Calculated properties

Q: What does r2SCAN molecular dynamics give for one impact of a neutral 5 eV Cl atom on initially clean buckled-dimer Si(100)-p(2×2) with 13.5 F atoms added per nm² (θ_i = 0°, aimed at a spot 0.1 Å from the highest-lying Si atom, trajectory line 1.30 Å from F lying 0.8 Å above the top and 1.50 Å from F lying 0.6 Å above the top, T = 0 K, depth counted down from the host's highest atom, negative above it) (remark: one trajectory, not a mean)?
A: The kinetic energy of the slab (at 1.3 fs) is 0.00 eV, the kinetic energy of the slab (at 13.2 fs) is 0.01 eV, the kinetic energy of the slab (at 25.1 fs) is 0.13 eV, the kinetic energy of the slab (at 42.4 fs) is 2.54 eV, the kinetic energy of the slab (at 44.7 fs) is 2.89 eV and the kinetic energy of the slab (at 74.3 fs) is 2.03 eV.

Task: estimate the PBEsol on HSE06 geometries result for a pair made of F incorporated on the C sublattice and antisite C on the Si sublattice in 4H-SiC in P63mc, hexagonal (4H polytype, charge +2, spin 1/2, on the hexagonal site of Si and the quasi-cubic site of C, about Cs symmetry, nucleus: Si with 4 C at 1.89 to 1.97 Å, 3.16 Å from the atom with the most spin).
Answer: net spin on the atom (in its Voronoi cell) 0.033 electrons

Q: What does a mean-field microkinetic model on RPBE//rev-vdW-DF2 (worse than guessing on published processes) give for thermal ALD of NiAl on Al-terminated NiAl(100) from Ni(Me-amd)2, then Al(CH3CH(CH2)CH3)3 (doses: 10 Pa for 2 s then 100 Pa for 10 s, with 5 s purges, Me-amd: N,N'-dimethylacetamidinate) (remark: this model missed its lab check; growth from the precursor alone may be false; the precursor already loosens a ligand as it lands; the model has no sink for the precursor's carbon, so any that stays limits growth; saturation is unsure, as dense layers rebuild the surface; unlimited, CVD-like growth from an endless supply of gas, off the film's composition; not yet steady)?
A: The net Al growth per cycle (400 °C) is 0.20 atoms/nm² and the net Ni growth per cycle (400 °C) is 290 atoms/nm².

Task: estimate the r2SCAN result for an O atom (bonded to 3 Ga; 3.46 Å from the defect) at interstitial H (charge +1; as a hydroxyl; nearest metals Ga at 2.4 Å, Ga at 2.5 Å, Ga at 2.5 Å, Zn at 3.0 Å and Ga at 3.1 Å) in a-GaZnO (Ga:Zn = 5:1) (remark: not checked against measurements; a learned potential made the glass; without the cell's charged background, about 0.2 eV higher per unit of positive charge; with the core hole its sign may differ).
Answer: initial-state O 1s binding-energy shift (relative to its element's mean in the defect-free film) 0.24 eV and initial-state O 1s binding-energy shift (relative to the same atom without the defect) 0.55 eV